Calculated properties

Sr3CaPt4Ga2 [C2] by r2SCAN meta-GGA → mean distance from Ca to its 15 nearest neighbours 3.435 Å, mean distance from Sr to its 15 nearest neighbours 3.442 Å